Calculated properties

rVV10 predicts that SnGe<sub>2</sub>Sb<sub>2</sub>Te<sub>6</sub> [R3m] (remark: without LO-TO splitting) has a highest zone-center phonon frequency of 172 cm-1.
HSE06 predicts that AlInScHf [I4/mmm] has a bulk modulus of 91 GPa.
MACE-MPA-0 (machine-learned potential) gives AlAuNb [P6<sub>3</sub>/mmc] a lowest optical phonon at the zone centre (negative if imaginary) of 82.21 cm⁻¹.
HSE06+D3(BJ) predicts that ThNa<sub>2</sub>Br<sub>3</sub>Cl<sub>3</sub> [P31m] has a calculated band gap of 5.8 eV.
RS-DDH gives Zn<sub>2</sub>PBr [I-42d] (uniaxial strain ∥ [001]: -0.5%) a calculated band gap of 3.0 eV.
PBEsol predicts that N<sub>2</sub>H<sub>8</sub>AtCl [F-43m] has a static dielectric constant of 12.
optB86b-vdW predicts that LaPd2Al [R-3m] has a density of states within about 0.2 eV of the Fermi level of 0.518 states/eV per atom and a mean Fermi velocity of 5.375 10⁵ m/s.
r2SCAN gives WTi<sub>2</sub> [C2/m] a lowest optical phonon at the zone centre (negative if imaginary) of 77.67 cm⁻¹.
r²SCAN+D3(BJ)+SOC predicts that Al<sub>3</sub>ScInN<sub>5</sub> [R3m] (uniaxial strain ∥ [0001]: -1.2%) has a volume of 12 Å³/atom.
DSH gives AuBiS2 [R-3m] (-0.75% biaxial strain in the (0001) plane) a calculated band gap of 1.6 eV.
HSE06 gives bismuth orthotantalate [C2] (remark: doubtful) a calculated band gap of 3.3 eV. As measured, BiTaO4 (phase not stated) has a band gap of 2.6 eV.
LDA predicts that InPS<sub>2</sub>Se<sub>2</sub> [P1] has a volume of 24 Å³/atom.
HISS gives AlGaZnS<sub>2</sub>O<sub>2</sub> [C2] a mean electron effective mass of 0.33 m_e.
rVV10 predicts that Pt<sub>3</sub>TiS<sub>8</sub> [P-3m1] (remark: without LO-TO splitting) has a highest zone-center phonon frequency of 328 cm-1.
PBEsol predicts that Al<sub>2</sub>PtCo<sub>2</sub>La [Cccm] has a density of 8.775 g/cm³, a mean distance to the nearest neighbour of 2.545 Å, a lattice constant a of 5.444 Å, a lattice constant b of 9.258 Å, a lattice constant c of 7.597 Å and a mean distance from Pt to its 8 nearest neighbours of 2.594 Å.
r2SCAN gives Zn<sub>2</sub>HgMgS<sub>4</sub> [R3m] (biaxial ε<sub>∥</sub> = +2.4%, (0001) plane) a volume of 23 Å³/atom.